Calculated properties

Q: What does mBEEF give for strontium manganese nitride (Sr$_{3}$MnN$_{3}$) (space group P6$_{3}$/m, hexagonal) (spins ferromagnetic)?
A: The net magnetic moment is 0.20 μB per atom.

Q: What does EV93 give for BaInVF6 (space group P3m1) (spins up-up-down)?
A: The net magnetic moment is 0.07 μB per atom.

Task: estimate the BEEF-vdW result for Cs2IrCl4IBr (space group I4mm).
Answer: net magnetic moment 0.11 μB per atom

Task: estimate the PBEsol+SOC result for VAu2 (space group Immm) (remark: not the ground state).
Answer: net magnetic moment 0.55 μB per atom